Simulation summary

La3TiSb5 (space group P63/mcm) by r2SCAN+rVV10 → root-mean-square displacement of lanthanum along the c axis at 298 K 0.085 Å, rms displacement of La perpendicular to c at 298 K 0.092 Å, root-mean-square displacement of titanium along the c axis at 298 K 0.092 Å, rms displacement of Ti perpendicular to c at 298 K 0.087 Å, root-mean-square displacement of antimony along the c axis at 298 K 0.088 Å, rms displacement of Sb perpendicular to c at 298 K 0.088 Å
AgAl3As2Se2 (space group P-4m2) by DFT-r2SCAN → root-mean-square displacement of silver along the c axis at 298 K 0.141 Å, rms displacement of Ag perpendicular to c at 298 K 0.193 Å, root-mean-square displacement of aluminum along the c axis at 298 K 0.099 Å, rms displacement of Al perpendicular to c at 298 K 0.096 Å, root-mean-square displacement of arsenic along the c axis at 298 K 0.092 Å, rms displacement of As perpendicular to c at 298 K 0.087 Å
CrWO4 (space group Cmmm, orthorhombic) by r2SCAN+U → square root of the a-axis mean-square displacement of Cr at 298 K 0.054 Å, square root of the b-axis mean-square displacement of Cr at 298 K 0.052 Å, root-mean-square displacement of chromium along the c axis at 298 K 0.051 Å, square root of the a-axis mean-square displacement of W at 298 K 0.048 Å, square root of the b-axis mean-square displacement of W at 298 K 0.052 Å, root-mean-square displacement of tungsten along the c axis at 298 K 0.050 Å
HfTeSe (space group C2/m, monoclinic) by r2SCAN+rVV10 → square root of the a-axis mean-square displacement of Se at 298 K 0.103 Å, square root of the b-axis mean-square displacement of Se at 298 K 0.085 Å, root-mean-square displacement of selenium along the c axis at 298 K 0.093 Å
LiCdBO3 (space group P-1) by DFT-r2SCAN → square root of the a-axis mean-square displacement of B at 298 K 0.079 Å, square root of the b-axis mean-square displacement of B at 298 K 0.079 Å, root-mean-square displacement of boron along the c axis at 298 K 0.087 Å, square root of the a-axis mean-square displacement of O at 298 K 0.090 Å, square root of the b-axis mean-square displacement of O at 298 K 0.088 Å, root-mean-square displacement of oxygen along the c axis at 298 K 0.104 Å
Ca2MgSb2 (space group Cmc2_1, orthorhombic) by r2SCAN+rVV10 → square root of the a-axis mean-square displacement of Sb at 298 K 0.091 Å, square root of the b-axis mean-square displacement of Sb at 298 K 0.104 Å, root-mean-square displacement of antimony along the c axis at 298 K 0.141 Å
Ga2TaSbO8 (space group Cmmm) by DFT-r2SCAN → square root of the a-axis mean-square displacement of Sb at 298 K 0.048 Å, square root of the b-axis mean-square displacement of Sb at 298 K 0.070 Å, root-mean-square displacement of antimony along the c axis at 298 K 0.047 Å, square root of the a-axis mean-square displacement of O at 298 K 0.071 Å, square root of the b-axis mean-square displacement of O at 298 K 0.077 Å, root-mean-square displacement of oxygen along the c axis at 298 K 0.064 Å
CsDyCdTe3 (space group Cmcm, orthorhombic) by r2SCAN+rVV10 → square root of the a-axis mean-square displacement of Cd at 298 K 0.128 Å, square root of the b-axis mean-square displacement of Cd at 298 K 0.153 Å, root-mean-square displacement of cadmium along the c axis at 298 K 0.117 Å, square root of the a-axis mean-square displacement of Te at 298 K 0.114 Å, square root of the b-axis mean-square displacement of Te at 298 K 0.125 Å, root-mean-square displacement of tellurium along the c axis at 298 K 0.114 Å
CuGa2Cl8 (copper(II) tetrachlorogallate) (space group P2_1/c, monoclinic) by r2SCAN+rVV10 → square root of the a-axis mean-square displacement of Cu at 298 K 0.169 Å, square root of the b-axis mean-square displacement of Cu at 298 K 0.181 Å, root-mean-square displacement of copper along the c axis at 298 K 0.169 Å, square root of the a-axis mean-square displacement of Ga at 298 K 0.168 Å, square root of the b-axis mean-square displacement of Ga at 298 K 0.165 Å, root-mean-square displacement of gallium along the c axis at 298 K 0.144 Å
Fe3Ge2O8 (space group P2_1/c, monoclinic) by r2SCAN+U → square root of the a-axis mean-square displacement of O at 298 K 0.078 Å, square root of the b-axis mean-square displacement of O at 298 K 0.077 Å, root-mean-square displacement of oxygen along the c axis at 298 K 0.079 Å
LiVPO4 (space group Cmcm, orthorhombic) by r2SCAN+U → square root of the a-axis mean-square displacement of Li at 298 K 0.153 Å, square root of the b-axis mean-square displacement of Li at 298 K 0.102 Å, root-mean-square displacement of lithium along the c axis at 298 K 0.096 Å, square root of the a-axis mean-square displacement of V at 298 K 0.064 Å, square root of the b-axis mean-square displacement of V at 298 K 0.064 Å, root-mean-square displacement of vanadium along the c axis at 298 K 0.067 Å
AgCuS (silver copper sulfide) (space group Pnma, orthorhombic) by DFT-r2SCAN → square root of the a-axis mean-square displacement of Ag at 298 K 0.145 Å, square root of the b-axis mean-square displacement of Ag at 298 K 0.197 Å, root-mean-square displacement of silver along the c axis at 298 K 0.226 Å, square root of the a-axis mean-square displacement of Cu at 298 K 0.158 Å, square root of the b-axis mean-square displacement of Cu at 298 K 0.125 Å, root-mean-square displacement of copper along the c axis at 298 K 0.152 Å
KGdTe2 (space group R-3m, rhombohedral) by r2SCAN+rVV10 → root-mean-square displacement of potassium along the c axis at 298 K 0.130 Å, rms displacement of K perpendicular to c at 298 K 0.143 Å, root-mean-square displacement of gadolinium along the c axis at 298 K 0.116 Å, rms displacement of Gd perpendicular to c at 298 K 0.098 Å, root-mean-square displacement of tellurium along the c axis at 298 K 0.109 Å, rms displacement of Te perpendicular to c at 298 K 0.105 Å
Rb6IBr5 (space group C2/m) by r2SCAN+rVV10 → square root of the a-axis mean-square displacement of Rb at 298 K 0.179 Å, square root of the b-axis mean-square displacement of Rb at 298 K 0.180 Å, root-mean-square displacement of rubidium along the c axis at 298 K 0.179 Å, square root of the a-axis mean-square displacement of I at 298 K 0.177 Å, square root of the b-axis mean-square displacement of I at 298 K 0.180 Å, root-mean-square displacement of iodine along the c axis at 298 K 0.178 Å
CaMg2CrN4 (space group Pmn21) by DFT-r2SCAN → square root of the a-axis mean-square displacement of Cr at 298 K 0.060 Å, square root of the b-axis mean-square displacement of Cr at 298 K 0.064 Å, root-mean-square displacement of chromium along the c axis at 298 K 0.065 Å, square root of the a-axis mean-square displacement of N at 298 K 0.082 Å, square root of the b-axis mean-square displacement of N at 298 K 0.086 Å, root-mean-square displacement of nitrogen along the c axis at 298 K 0.090 Å
Er2Cu(SO4)2(TeO3)2 (space group P-1, triclinic) by DFT-r2SCAN → square root of the a-axis mean-square displacement of Te at 298 K 0.071 Å, square root of the b-axis mean-square displacement of Te at 298 K 0.080 Å, root-mean-square displacement of tellurium along the c axis at 298 K 0.078 Å, square root of the a-axis mean-square displacement of S at 298 K 0.083 Å, square root of the b-axis mean-square displacement of S at 298 K 0.077 Å, root-mean-square displacement of sulfur along the c axis at 298 K 0.077 Å
SrFeTeO6 (space group C2, monoclinic) by r2SCAN+U → square root of the a-axis mean-square displacement of Sr at 298 K 0.096 Å, square root of the b-axis mean-square displacement of Sr at 298 K 0.101 Å, root-mean-square displacement of strontium along the c axis at 298 K 0.079 Å, square root of the a-axis mean-square displacement of Fe at 298 K 0.072 Å, square root of the b-axis mean-square displacement of Fe at 298 K 0.068 Å, root-mean-square displacement of iron along the c axis at 298 K 0.090 Å
ordered Sr0.5Ca0.5AlSiN3 (space group P1, triclinic) by DFT-r2SCAN → square root of the a-axis mean-square displacement of Sr at 298 K 0.067 Å, square root of the b-axis mean-square displacement of Sr at 298 K 0.078 Å, root-mean-square displacement of strontium along the c axis at 298 K 0.078 Å, square root of the a-axis mean-square displacement of Ca at 298 K 0.077 Å, square root of the b-axis mean-square displacement of Ca at 298 K 0.086 Å, root-mean-square displacement of calcium along the c axis at 298 K 0.084 Å
CaMg2WN4 (space group Pmn2_1, orthorhombic) by DFT-r2SCAN → square root of the a-axis mean-square displacement of Ca at 298 K 0.076 Å, square root of the b-axis mean-square displacement of Ca at 298 K 0.089 Å, root-mean-square displacement of calcium along the c axis at 298 K 0.092 Å, square root of the a-axis mean-square displacement of Mg at 298 K 0.077 Å, square root of the b-axis mean-square displacement of Mg at 298 K 0.077 Å, root-mean-square displacement of magnesium along the c axis at 298 K 0.084 Å
α-manganese sulphate by r2SCAN+U → square root of the a-axis mean-square displacement of Mn at 298 K 0.106 Å, square root of the b-axis mean-square displacement of Mn at 298 K 0.094 Å, root-mean-square displacement of manganese along the c axis at 298 K 0.089 Å, square root of the a-axis mean-square displacement of S at 298 K 0.071 Å, square root of the b-axis mean-square displacement of S at 298 K 0.079 Å, root-mean-square displacement of sulfur along the c axis at 298 K 0.088 Å
CaMg5P4 (space group P-3m1) by DFT-r2SCAN → root-mean-square displacement of calcium along the c axis at 298 K 0.091 Å, rms displacement of Ca perpendicular to c at 298 K 0.094 Å, root-mean-square displacement of magnesium along the c axis at 298 K 0.103 Å, rms displacement of Mg perpendicular to c at 298 K 0.104 Å, root-mean-square displacement of phosphorus along the c axis at 298 K 0.087 Å, rms displacement of P perpendicular to c at 298 K 0.087 Å
RbHo2Cu3S5 (space group Cmcm, orthorhombic) by DFT-r2SCAN → square root of the a-axis mean-square displacement of Cu at 298 K 0.109 Å, square root of the b-axis mean-square displacement of Cu at 298 K 0.124 Å, root-mean-square displacement of copper along the c axis at 298 K 0.195 Å, square root of the a-axis mean-square displacement of S at 298 K 0.085 Å, square root of the b-axis mean-square displacement of S at 298 K 0.088 Å, root-mean-square displacement of sulfur along the c axis at 298 K 0.091 Å
CsYCdTe3 (space group Cmcm, orthorhombic) by r2SCAN+rVV10 → square root of the a-axis mean-square displacement of Cs at 298 K 0.150 Å, square root of the b-axis mean-square displacement of Cs at 298 K 0.145 Å, root-mean-square displacement of cesium along the c axis at 298 K 0.186 Å, square root of the a-axis mean-square displacement of Y at 298 K 0.104 Å, square root of the b-axis mean-square displacement of Y at 298 K 0.135 Å, root-mean-square displacement of yttrium along the c axis at 298 K 0.107 Å
CuScSeS (space group C2/m) by DFT-r2SCAN → square root of the a-axis mean-square displacement of Cu at 298 K 0.104 Å, square root of the b-axis mean-square displacement of Cu at 298 K 0.108 Å, root-mean-square displacement of copper along the c axis at 298 K 0.129 Å, square root of the a-axis mean-square displacement of Sc at 298 K 0.092 Å, square root of the b-axis mean-square displacement of Sc at 298 K 0.084 Å, root-mean-square displacement of scandium along the c axis at 298 K 0.090 Å
γ''-NbNi3 (space group I4/mmm, tetragonal) by DFT-r2SCAN → root-mean-square displacement of niobium along the c axis at 298 K 0.059 Å, rms displacement of Nb perpendicular to c at 298 K 0.057 Å, root-mean-square displacement of nickel along the c axis at 298 K 0.066 Å, rms displacement of Ni perpendicular to c at 298 K 0.066 Å
Ta2VO6 (space group C2/m) by r2SCAN+U → square root of the a-axis mean-square displacement of O at 298 K 0.082 Å, square root of the b-axis mean-square displacement of O at 298 K 0.090 Å, root-mean-square displacement of oxygen along the c axis at 298 K 0.084 Å
LaMgB3O7 (space group Cmme, orthorhombic) by DFT-r2SCAN → square root of the a-axis mean-square displacement of B at 298 K 0.061 Å, square root of the b-axis mean-square displacement of B at 298 K 0.058 Å, root-mean-square displacement of boron along the c axis at 298 K 0.058 Å, square root of the a-axis mean-square displacement of O at 298 K 0.068 Å, square root of the b-axis mean-square displacement of O at 298 K 0.061 Å, root-mean-square displacement of oxygen along the c axis at 298 K 0.059 Å
MnGaF5·2H2O (space group Imma) by r2SCAN+U → square root of the a-axis mean-square displacement of F at 298 K 0.107 Å, square root of the b-axis mean-square displacement of F at 298 K 0.129 Å, root-mean-square displacement of fluorine along the c axis at 298 K 0.134 Å
La3FeO6 (space group Cmc2_1, orthorhombic) by r2SCAN+U → square root of the a-axis mean-square displacement of O at 298 K 0.094 Å, square root of the b-axis mean-square displacement of O at 298 K 0.089 Å, root-mean-square displacement of oxygen along the c axis at 298 K 0.086 Å
Na2Co(SeO4)2·2H2O (space group P-1, triclinic) by r2SCAN+U → square root of the a-axis mean-square displacement of Na at 298 K 0.129 Å, square root of the b-axis mean-square displacement of Na at 298 K 0.134 Å, root-mean-square displacement of sodium along the c axis at 298 K 0.168 Å, square root of the a-axis mean-square displacement of Co at 298 K 0.095 Å, square root of the b-axis mean-square displacement of Co at 298 K 0.098 Å, root-mean-square displacement of cobalt along the c axis at 298 K 0.093 Å
ZnPtTeO6 (space group P4_2nm, tetragonal) by DFT-r2SCAN → root-mean-square displacement of oxygen along the c axis at 298 K 0.062 Å, rms displacement of O perpendicular to c at 298 K 0.083 Å
ZnTeO3 (zinc tellurite) (space group Pbca, orthorhombic) by DFT-r2SCAN → square root of the a-axis mean-square displacement of Zn at 298 K 0.105 Å, square root of the b-axis mean-square displacement of Zn at 298 K 0.088 Å, root-mean-square displacement of zinc along the c axis at 298 K 0.107 Å, square root of the a-axis mean-square displacement of Te at 298 K 0.085 Å, square root of the b-axis mean-square displacement of Te at 298 K 0.087 Å, root-mean-square displacement of tellurium along the c axis at 298 K 0.091 Å